First-principles data

Calculations on a (010) slab of monoclinic Pt3Si (11.7 Å film) with hybrid DFT (HSE06) yield an electronic density of states near the Fermi level (within about 0.2 eV) of 0.335 states/eV per atom.